First-principles data

compound	space group	theory	calculated lowest direct bandgap [eV]
monoclinic Mo<sub>2</sub>SeS<sub>3</sub>	Pm, #6	GW (G0W0 from PBEsol)	1.846